{"formula": "YInGa2Al2N6", "sg": "P1, triclinic", "xc": "DFT (LDA)", "remark": "doubtful: it includes the strain energy of another functional's geometry", "formation energy [eV per atom]": -1.11}
{"formula": "scacchite (MnCl2)", "sg": "R-3m", "measured": "formation enthalpy -481 kJ/mol, or -1.66 eV/atom (trigonal, 298 K)", "xc": "DFT (r2SCAN)", "remark": "not the ground state; doubtful: it includes the strain energy of another functional's geometry", "formation energy [eV per atom]": -1.61}
{"formula": "In3AsSb2", "sg": "I-4m2, tetragonal", "xc": "DFT (LDA)", "remark": "doubtful: it includes the strain energy of another functional's geometry", "formation energy [eV per atom]": -0.11}
{"formula": "CoAgCuIn", "sg": "P3m1", "xc": "DFT (PBE)", "remark": "doubtful: it includes the strain energy of another functional's geometry", "formation energy [eV per atom]": 0.21}